Computed values

## a free-standing (100) film of 6 cation layers cut from polar orthorhombic (Pca21) Hf0.5Zr0.5O2, polar axis c, Hf and Zr in alternate planes, 1×2 cell, bare, doped with 1 Be for Hf and 1 O vacancy per 51 Å² cell, dopants in the second cation layer at the face with the lower vacuum level before doping
r2SCAN+rVV10 results
remark: this method missed its lab check; the doped film is only metastable; the doped film is only metastable with the dopants in the middle; includes a rearrangement of a face with the dopants in the middle
ΔE_seg(Be) relative to the middle of the film, < 0 if favorable: -1.791 eV per Be